{"formula": "amorphous Ge0.07Se0.93", "xc": "r2SCAN with HSE06's shift", "remark": "a learned potential made the glass; this method failed a lab check: Tauc gap, between like materials", "calculated optical gap E_opt from Tauc extrapolation [eV]": 1.63}
{"formula": "amorphous Ge0.49Sb0.18Se0.33", "xc": "r2SCAN with HSE06's shift", "remark": "a learned potential made the glass; this method failed a lab check: Tauc gap, between like materials", "calculated optical gap E_opt from Tauc extrapolation [eV]": 0.354}
{"formula": "amorphous Al0.36Hf0.31Sr0.27Nb0.06O1.58", "xc": "r2SCAN with HSE06's shift", "remark": "a learned potential made the glass", "calculated optical gap E_opt from Tauc extrapolation [eV]": 5.08, "refractive index n at λ = 633 nm": 1.843}
{"formula": "amorphous In0.52Al0.35Ga0.08Zn0.05O1.475", "xc": "r2SCAN with HSE06's shift", "remark": "a learned potential made the glass", "calculated optical gap E_opt from Tauc extrapolation [eV]": 2.80, "refractive index n at λ = 633 nm": 1.914}
{"formula": "amorphous Sn49Si30Zn15In6 oxide", "xc": "r2SCAN with HSE06's shift", "remark": "a learned potential made the glass", "calculated optical gap E_opt from Tauc extrapolation [eV]": 3.13, "refractive index n at λ = 633 nm": 1.864}
{"formula": "amorphous Al0.34Hf0.33Si0.33O1.83", "xc": "r2SCAN with HSE06's shift", "remark": "a learned potential made the glass", "calculated optical gap E_opt from Tauc extrapolation [eV]": 5.91, "refractive index n at λ = 633 nm": 1.774}
{"formula": "amorphous Ti0.61Si0.39O2", "xc": "r2SCAN with HSE06's shift", "remark": "a learned potential made the glass", "calculated optical gap E_opt from Tauc extrapolation [eV]": 4.36, "refractive index n at λ = 633 nm": 1.959}
{"formula": "amorphous Ti0.39Ta0.35Sc0.26O2.045", "xc": "r2SCAN with HSE06's shift", "remark": "a learned potential made the glass", "calculated optical gap E_opt from Tauc extrapolation [eV]": 4.30, "refractive index n at λ = 633 nm": 2.206}
{"formula": "amorphous Al0.51Sc0.49O1.5", "xc": "r2SCAN with HSE06's shift", "remark": "a learned potential made the glass", "calculated optical gap E_opt from Tauc extrapolation [eV]": 5.65, "refractive index n at λ = 633 nm": 1.904}
{"formula": "amorphous Ta0.63Ti0.29Sc0.08O2.275", "xc": "r2SCAN with HSE06's shift", "remark": "a learned potential made the glass", "calculated optical gap E_opt from Tauc extrapolation [eV]": 4.41, "refractive index n at λ = 633 nm": 2.179}
{"formula": "amorphous P0.11Te0.89", "xc": "r2SCAN with HSE06's shift", "remark": "a learned potential made the glass; this method failed a lab check: Tauc gap, between like materials", "calculated optical gap E_opt from Tauc extrapolation [eV]": 0.462}
{"formula": "amorphous Al0.84Sc0.11Ta0.05O1.55", "xc": "r2SCAN with HSE06's shift", "remark": "a learned potential made the glass", "calculated optical gap E_opt from Tauc extrapolation [eV]": 5.45, "refractive index n at λ = 633 nm": 1.770}
{"formula": "amorphous Ti0.59Ge0.36Hf0.05O2", "xc": "r2SCAN with HSE06's shift", "remark": "a learned potential made the glass", "calculated optical gap E_opt from Tauc extrapolation [eV]": 4.29, "refractive index n at λ = 633 nm": 2.074}
{"formula": "amorphous Si0.84Al0.1P0.06O1.98", "xc": "r2SCAN with HSE06's shift", "remark": "a learned potential made the glass", "calculated optical gap E_opt from Tauc extrapolation [eV]": 7.55, "refractive index n at λ = 633 nm": 1.478}
{"formula": "amorphous boron silicon aluminum oxynitride (Si/(B+Si+Al) = 0.39, Al/(B+Si+Al) = 0.12, N/(N+O) = 0.32)", "xc": "r2SCAN with HSE06's shift", "remark": "a learned potential made the glass", "calculated optical gap E_opt from Tauc extrapolation [eV]": 4.83, "refractive index n at λ = 633 nm": 1.628}
{"formula": "glassy (SnO2)0.677(Ga2O3)0.075(WO3)0.151(SiO2)0.097", "xc": "r2SCAN with HSE06's shift", "remark": "a learned potential made the glass", "calculated optical gap E_opt from Tauc extrapolation [eV]": 3.30, "refractive index n at λ = 633 nm": 1.980}
{"formula": "amorphous La0.57Zr0.29Hf0.14O1.715", "xc": "r2SCAN with HSE06's shift", "remark": "a learned potential made the glass", "calculated optical gap E_opt from Tauc extrapolation [eV]": 5.22, "refractive index n at λ = 633 nm": 2.091}
{"formula": "amorphous Ti0.42Ta0.28Hf0.2Si0.1O2.14", "xc": "r2SCAN with HSE06's shift", "remark": "a learned potential made the glass", "calculated optical gap E_opt from Tauc extrapolation [eV]": 4.32, "refractive index n at λ = 633 nm": 2.148}
{"formula": "amorphous Hf0.69Al0.21Y0.1O1.845", "xc": "r2SCAN with HSE06's shift", "remark": "a learned potential made the glass", "calculated optical gap E_opt from Tauc extrapolation [eV]": 5.60, "refractive index n at λ = 633 nm": 2.008}
{"formula": "amorphous Al79Si21 oxide", "xc": "r2SCAN with HSE06's shift", "remark": "a learned potential made the glass", "calculated optical gap E_opt from Tauc extrapolation [eV]": 5.92, "refractive index n at λ = 633 nm": 1.644}
{"formula": "amorphous In0.67Sn0.18Zn0.09Al0.06O1.545", "xc": "r2SCAN with HSE06's shift", "remark": "a learned potential made the glass", "calculated optical gap E_opt from Tauc extrapolation [eV]": 2.05, "refractive index n at λ = 633 nm": 2.116}
{"formula": "a-Ta26La3.6O70.4", "xc": "r2SCAN with HSE06's shift", "remark": "a learned potential made the glass", "calculated optical gap E_opt from Tauc extrapolation [eV]": 4.74, "refractive index n at λ = 633 nm": 2.071}
{"formula": "amorphous Ge0.37Te0.26Se0.37", "xc": "r2SCAN with HSE06's shift", "remark": "a learned potential made the glass; this method failed a lab check: Tauc gap, between like materials", "calculated optical gap E_opt from Tauc extrapolation [eV]": 0.785}
{"formula": "amorphous Ta92Sc8 oxide", "xc": "r2SCAN with HSE06's shift", "remark": "a learned potential made the glass", "calculated optical gap E_opt from Tauc extrapolation [eV]": 4.72, "refractive index n at λ = 633 nm": 2.084}
{"formula": "amorphous Si0.71P0.15Mg0.14O1.935", "xc": "r2SCAN with HSE06's shift", "remark": "a learned potential made the glass", "calculated optical gap E_opt from Tauc extrapolation [eV]": 7.16, "refractive index n at λ = 633 nm": 1.506}
{"formula": "amorphous Ta0.55Si0.45O2.275", "xc": "r2SCAN with HSE06's shift", "remark": "a learned potential made the glass", "calculated optical gap E_opt from Tauc extrapolation [eV]": 5.02, "refractive index n at λ = 633 nm": 1.799}
{"formula": "amorphous Hf0.36Al0.32La0.32O1.68", "xc": "r2SCAN with HSE06's shift", "remark": "a learned potential made the glass", "calculated optical gap E_opt from Tauc extrapolation [eV]": 5.69, "refractive index n at λ = 633 nm": 1.950}
{"formula": "amorphous Al0.57Zr0.22Si0.21O1.715", "xc": "r2SCAN with HSE06's shift", "remark": "a learned potential made the glass", "calculated optical gap E_opt from Tauc extrapolation [eV]": 5.62, "refractive index n at λ = 633 nm": 1.775}
{"formula": "amorphous Si0.61Ba0.39O1.61", "xc": "r2SCAN with HSE06's shift", "remark": "a learned potential made the glass", "calculated optical gap E_opt from Tauc extrapolation [eV]": 6.11, "refractive index n at λ = 633 nm": 1.637}
{"formula": "amorphous Ge0.34Te0.23Se0.43", "xc": "r2SCAN with HSE06's shift", "remark": "a learned potential made the glass; this method failed a lab check: Tauc gap, between like materials", "calculated optical gap E_opt from Tauc extrapolation [eV]": 1.12}
{"formula": "amorphous Si0.62Al0.22Y0.16O1.81", "xc": "r2SCAN with HSE06's shift", "remark": "a learned potential made the glass", "calculated optical gap E_opt from Tauc extrapolation [eV]": 6.50, "refractive index n at λ = 633 nm": 1.597}
{"formula": "amorphous As0.09Sb0.36Se0.55", "xc": "r2SCAN with HSE06's shift", "remark": "a learned potential made the glass; this method failed a lab check: Tauc gap, between like materials", "calculated optical gap E_opt from Tauc extrapolation [eV]": 1.22}